Q: What does HSE06 give for BeHgCuTe3 (space group Imm2, no. 44)?
A: The calculated bandgap energy is 0.0 eV.

Q: What does r2SCAN give for ZrIrGa5 (space group P4/mmm) (-2% biaxial strain in the (001) plane)?
A: The lattice parameter along the a axis is 4.137 Å, the unit-cell edge length c is 6.801 Å, the mass density is 9.014 g/cc, the ⟨d_NN⟩ is 2.608 Å, the shortest bond length from Ir to its first coordination sphere is 2.503 Å and the first-shell Ir bond distance (max.) is 2.503 Å.

Task: estimate the HSE06 result for AgAl4 (space group R-3m, no. 166) (under uniaxial strain of -3.6% in the [1-100] direction, other dimensions fixed).
Answer: calculated bandgap energy 0.0 eV

Q: What does HSE06 give for Ce2O2Cl5 (space group Cmmm)?
A: The density of states N(E) averaged over approximately E_F ± 0.2 eV is 0.406 states/eV per atom.